Within DFT-r2SCAN, FeCoNi2 in P4/mmm ((001) plane strained biaxially by -2%) (remark: without LO-TO splitting) is found to have a highest optical phonon frequency at Γ of 310 1/cm. HfTaNbC2 in Imm2 ((001) plane strained biaxially by +1%) was studied in MACE-MPA-0 (machine-learned potential) (remark: without LO-TO splitting), where its highest optical phonon frequency at Γ equals 634 1/cm. Within BEEF-vdW, MoCu2 in P6/mmm (remark: without LO-TO splitting) is found to have a highest optical phonon frequency at Γ of 244 1/cm. Within DFT-PBEsol, In3Se2S2 in C2/m (remark: without LO-TO splitting) is found to have a highest optical phonon frequency at Γ of 224 1/cm. Within DFT-PBEsol, ZnSc2O4 spinel (remark: without LO-TO splitting) is found to have a highest optical phonon frequency at Γ of 620 1/cm. Within SevenNet-l3i5 (machine-learned potential), SrPdF6 in Fm-3m (remark: without LO-TO splitting) is found to have a highest optical phonon frequency at Γ of 648 1/cm. Hf6NiSb2 in P-62m (on the lattice of Hf6NiGa2) was studied in DFT-r2SCAN (remark: without LO-TO splitting), where its highest optical phonon frequency at Γ equals 244 1/cm. AgCuSb in F-43m was studied in DFT-PBEsol (remark: without LO-TO splitting), where its highest optical phonon frequency at Γ equals 183 1/cm. Sb2ScAlO6 in R3m (+1.5% shear strain between [1-100] and [0001]) was studied in DFT-r2SCAN (remark: without LO-TO splitting), where its highest optical phonon frequency at Γ equals 761 1/cm. Within DFT-r2SCAN, OsPdAs in F-43m (remark: without LO-TO splitting) is found to have a highest optical phonon frequency at Γ of 239 1/cm. Within DFT-PBEsol, SrIn2O4 in Pnma (remark: without LO-TO splitting) is found to have a highest optical phonon frequency at Γ of 587 1/cm. Within DFT (LDA), K2MgBrClI2 in Immm (remark: without LO-TO splitting) is found to have a highest optical phonon frequency at Γ of 317 1/cm. Within DFT-r2SCAN, CaPdCl5 in C2/c (remark: without LO-TO splitting) is found to have a highest optical phonon frequency at Γ of 364 1/cm. cobalt monoboride in P6_3/mmc (in the PtB lattice) was studied in HISS (remark: without LO-TO splitting), where its highest optical phonon frequency at Γ equals 838 1/cm. MgCeCo2P2 in P-3m1 was studied in DFT-PBEsol (remark: without LO-TO splitting), where its highest optical phonon frequency at Γ equals 413 1/cm. BaTa2As2O11 in R-3m was studied in DFT-PBEsol (remark: without LO-TO splitting), where its highest optical phonon frequency at Γ equals 1045 1/cm.